low-density a-InGaZnO4 (ρ = 5.53 g/cm³), Ga atom (with a share of the trapped electrons; neighbours O at 1.86, 1.87 and 1.88 Å; nearest metal Ga at 2.40 Å; 2.53 Å from the defect) at an O vacancy holding one H (charge -1; as H on metal; the missing O was bonded to 1 In and 2 Ga; nearest metals Ga at 1.6 Å, In at 2.1 Å, Ga at 2.5 Å, Zn at 3.4 Å and In at 3.5 Å)
functional: HSE06 on r2SCAN geometries
remark: such values missed their lab check; a learned potential made the glass; metals trap two of the electrons, and in HSE06 such forms are almost never as stable as charge +1; includes a lasting rearrangement of the glass
⁷¹Ga quadrupole coupling C_Q (eQV_zz/h): 18.2 MHz
quadrupole asymmetry parameter η: 0.76